bare W(110), (cyclopentadienyl)tris(dimethylamido)hafnium adsorbed on a full inhibitor layer of trimethoxy(propyl)silane (bound by Si(nPr)(OMe)3 → SiC5H13O2* + CH2O* + ½ H2; 2.0 per nm²), 1.48 nm² cell, gas at 10 Pa; transition-state theory on optB88-vdW//r2SCAN+rVV10 (remark: not checked against measurements; with estimated vibrations); log10 of the equilibrium fractional coverage by the intact molecule, ignoring reactions (250 °C) -4.9
amorphous SiO2 surface bearing 4.1 OH groups per nm², RuO4 adsorbed, 1.45 nm² cell, gas at 10 Pa; transition-state theory on r2SCAN+rVV10 (remark: not checked against measurements; one patch of a glass that a learned potential made; the slab has a lower form); log10 of the equilibrium fractional coverage by the intact molecule, ignoring reactions (250 °C) -5.9